Simulation summary

D019 Ti3Sn (P63/mmc), Pb substituting for Sn, 1 in 6; PET-MAD-S 1.6 (machine-learned potential); energy of substitution 0.91 eV
Mg3Hg2Se5 (I-4m2), Sb substituting for Se (next to 4 Hg), 1 in 25; r²SCAN; energy of substitution 1.57 eV